First-principles data

ZrTaSTe₃ (P3m1) by rev-vdW-DF2 → enthalpy of formation -0.80 eV per atom
Fe3Pt4Ni (I4/mmm) by DFT-PBEsol → magnetization M 1.36 μ_B/atom
Ga2TeSe, sheet, two layers, parallel, Se over a hollow by rev-vdW-DF2 (remark: doubtful) → EA 4.18 eV
Pt₃Rh₃Mg₄In₂ (P4/mmm), 1 + 1 superlattice by DFT-r2SCAN → cell volume per atom 15.7 Å^3/atom